Calculated properties

CdTe (F-43m) with In on 3.12% of the Cd sites (4.5×10²⁰ cm⁻³) (periodic array of neutral dopants, at the undoped r2SCAN+rVV10 lattice) was studied in r²SCAN (remark: not checked against measurements), where its mean linear lattice strain if the cell were freed equals 0.213 %, its linear lattice strain per dopant density equals 4.72 Å³ and its theoretical change in the band gap from the dopants' lattice strain alone equals -0.021 eV.